DFT results

DFT (PBE) predicts that RuRhTi2 (space group P4/mmm, No. 123) has a mean density of states in a window of roughly ±0.2 eV centred on E_F of 0.823 states/eV per atom and an average band velocity magnitude at E_F of 3.663 10⁵ m/s.

DFT (PBE) predicts that Fe3CoB4 (space group Imm2) (+1% uniaxial strain along [100], other dimensions held) has a mean density of states in a window of roughly ±0.2 eV centred on E_F of 0.558 states/eV per atom, a spin polarisation near the Fermi level of -55.51 %, a maximum local spin moment of 1.647 μ_B, a ΔE vs. the undeformed cell of 0.992 meV/atom and a σ (uniaxial, tension positive) of 4.291 GPa.

GFN1-xTB (tight binding) predicts that NbMoS2Se2 (space group P3m1, No. 156) ((0001) in-plane biaxial strain of -3.6%) (remark: doubtful: it relaxed to a cell whose proportions differ from the given one's by over 8%) has a mean density of states in a window of roughly ±0.2 eV centred on E_F of 0.716 states/eV per atom, a ΔE vs. the undeformed cell of 22.11 meV/atom and a mean in-plane normal stress in the tension-positive convention of -5.883 GPa.

optB88-vdW predicts that ZrTaCSi (space group R3m) has a mean density of states in a window of roughly ±0.2 eV centred on E_F of 0.688 states/eV per atom and an average band velocity magnitude at E_F of 3.740 10⁵ m/s.